Compound & Space group & Theory & Result \\
\hline
InSeI & P3m1, #156 & r2SCAN+rVV10 & average atomic basin volume of indium from Bader analysis 17.7 Å^3; average atomic basin volume of selenium from Bader analysis 33.9 Å^3; average atomic basin volume of iodine from Bader analysis 41.6 Å^3 \\
DyMgSn & I4/mmm, #139 & r²SCAN & interband part of Im ε(ω) at a photon energy of 0.5 eV 30; interband part of Im ε(ω) at a photon energy of 0.75 eV 26; interband part of Im ε(ω) at a photon energy of 1 eV 23; interband part of Im ε(ω) at a photon energy of 1.25 eV 19; interband part of Im ε(ω) at a photon energy of 1.5 eV 17; interband part of Im ε(ω) at a photon energy of 2 eV 16 \\
Pr$_{5}$Sn$_{4}$ & Pnma, #62 & r²SCAN & partial DOS of Pr 5d states at E$_{F}$ per eV and Pr atom 0.59; partial DOS of Sn 5s states at E$_{F}$ per eV and Sn atom 0.012; partial DOS of Sn 5p states at E$_{F}$ per eV and Sn atom 0.20 \\
Sr$_{2}$MgAs$_{2}$ & Cmc2$_{1}$, #36 & r2SCAN+rVV10 & compression modulus 44 GPa \\
ZrTa$_{3}$ & Cmmm, #65 & r²SCAN & average volume per atom 19.1 Å³/atom \\
AgF & P$\bar{6}$m2, #187 & r²SCAN & m$_{e}$* (DOS) 0.39 m_e; N$_{c}$ at room temperature 6.1e+18 per cm³; hole effective mass 2.8 m_e; DOS effective mass m*$_{DOS}$ (holes) 7.5 m_e; 300 K effective density of valence-band states N$_{V}$ 5.1e+20 per cm³; splitting of the top two valence bands 0.37 eV \\
Pd$_{2}$Ge & I4/mmm, #139 & r²SCAN & interband part of Im ε(ω) at a photon energy of 3 eV 9.1; interband part of Im ε(ω) at a photon energy of 5 eV 5.9 \\
CaFe2Al & Pmma & r²SCAN & average atomic basin volume of calcium from Bader analysis 14.3 Å^3; average atomic basin volume of iron from Bader analysis 17.4 Å^3; average atomic basin volume of aluminum from Bader analysis 24.2 Å^3 \\